Computed values

Within PBEsol ΔSCF on r2SCAN+rVV10 geometries, a surface W atom (bonded to 10 W, and to C of the adsorbate; level with the adsorbate-free surface's top heavy atom) beside intact adsorbed 1,2,4-triazole on bare W(110) surface (surface coverage 0.88 nm⁻²) (remark: its lab check passed, but had no case like this) is found to have a BE(W 4f7/2) relative to the Fermi edge with single-line experimental calibration of 31.19 eV and a W 4f7/2 binding energy shift relative to the substrate peak of -0.20 eV.